Calculated properties

When HfO2: polar orthorhombic HfO2 with 3 O removed, in charge state +2, structure 7b65ba is calculated with r2SCAN, the relative energy (starting structure = 0) is -0.40 eV.

We ran PBEsol on Si: the Si(001) surface with 2 As and 4 H added, structure 6dc2af and found that its relative energy (starting structure = 0) is 0.78 eV.

We ran PBEsol on Al2O3: α-Al2O3 with 1 Mg and 2 H added, and 1 Al removed, in charge state +1, structure 8af07a and found that its relative energy (starting structure = 0) is -0.67 eV.

We ran PBEsol on AlN: AlN with 1 Ge added, and 1 Al and 2 N removed, in charge state −1, structure 0c6dc0 and found that its relative energy (starting structure = 0) is -1.64 eV.